Calculated properties

[rev-vdW-DF2] N₂H₄ on an otherwise clean Mo(110) surface, molecular adsorbate, areal density 0.89 nm⁻² (remark: the same calculation in r2SCAN+rVV10 missed its lab check): adsorption energy (negative if bound) = -1.75 eV
[HSE06+rVV10 on r2SCAN+rVV10 geometries] one W atom on a free-standing 1H-MoTe₂ sheet with an O impurity on one Te site of the upper surface (remark: the same calculation in r2SCAN+rVV10 missed its lab check; the top is a crossing of two electronic states): energy relative to the free atom (at the transition state for passing through) = -0.91 eV, energy relative to an adatom on the pristine sheet (at the transition state for passing through) = 0.78 eV
[LAK] fcc Ir (remark: not checked against measurements): product ρλ of resistivity and mean free path (constant mean free path) = 3.79 ×10⁻¹⁶ Ω m²
[r2SCAN+rVV10] clean Ru(0001), reaction AlCl3 → AlCl2* + Cl* at a full inhibitor layer of (dimethylamino)trimethylsilane (bound by SiMe3(NMe2) → SiC5H14N* + ½ H2; 1.9 per nm²), 1.57 nm² supercell (remark: not checked against measurements; the inhibitors move aside, over an unknown barrier; the top may be a constrained point on the way into the layer): transition-state energy (relative to the separated reactants) = 0.11 eV, shift of the transition-state energy by the inhibitor (inhibited less uninhibited surface, each at its best site) = 2.73 eV
[rev-vdW-DF2] Al(acac)Cl adsorbed on Al/Sc-terminated Al3Sc(111), acac: acetylacetonate (remark: some starts fell apart, so it may be short-lived): Al-Cl bond length within the adsorbate = 2.19 Å
[DFT (r2SCAN)] amorphous indium gallium zinc oxide with an atomic ratio of In:Ga:Zn = 5:1:6, O atom (of a hydroxyl; neighbours In at 2.15 Å (which has 5 O), In at 2.20 Å (6 O), Zn at 2.27 Å (5 O); H at 0.973 Å; 0.97 Å from the defect) at interstitial H (charge +1; as a hydroxyl; nearest metals Zn at 2.3 Å, In at 2.4 Å, In at 2.5 Å, Zn at 2.6 Å and In at 3.0 Å) (remark: not checked against measurements; a learned potential made the glass; without the cell's charged background, about 0.2 eV higher per unit of positive charge; with the core hole its sign may differ): initial-state O 1s binding-energy shift (relative to its element's mean in the defect-free film) = 0.93 eV, initial-state O 1s binding-energy shift (relative to the same atom without the defect) = 1.61 eV
[harmonic transition-state theory on optB88-vdW//rev-vdW-DF2] SiBrCl₃* → SiBrCl₂* + Cl* on Si-terminated TiSi(210) (b < c < a) (remark: the same calculation in rev-vdW-DF2 missed its lab check on barriers): log10 of the forward rate constant in s⁻¹ (200 °C) = 8.2, log10 of the forward rate constant in s⁻¹ (300 °C) = 8.9, log10 of the forward rate constant in s⁻¹ (400 °C) = 9.4, log10 of the backward rate constant in s⁻¹ (300 °C, per site at unit coverages) = -7.0, log10 of the reaction probability per collision from the gas (300 °C) = -1.4
[r2SCAN+rVV10] wurtzite-type ZnO with magnesium substituted on 66.7% of the cation sites, (0001) film, +2% biaxial strain, one Mg₃₂Zn₁₆O₄₈ SQS (remark: not checked against measurements): lattice constant a = 3.322 Å, lattice constant c = 4.939 Å